Calculated properties

Sn4CuBa (Cmcm, #63), tin-119 Mössbauer spectra / r2SCAN meta-GGA / mean isomer shift against CaSnO3 or SnO2 2.51 mm/s
Al2Ni4Zr (P21/m, #11) / r2SCAN meta-GGA / nearest neighbours (Ni–Ni) 2.29 Å / nearest neighbours (Ni–Al) 2.34 Å / nearest neighbours (Zr–Ni) 2.60 Å
NiAg2SrCl8 (P2/m, #10) / HSE06 hybrid DFT / calculated band gap 0.00 eV
LaCuZn2Ga (Imm2) / r2SCAN meta-GGA / reflectance (450 nm) 56 % / reflectance (550 nm) 56 % / reflectance (633 nm) 59 % / reflectance (650 nm) 60 %